Calculations on In2GaAl2P5 [R3m, #160] with SevenNet-0 (machine-learned potential) yield a formation enthalpy of -0.40 eV/atom.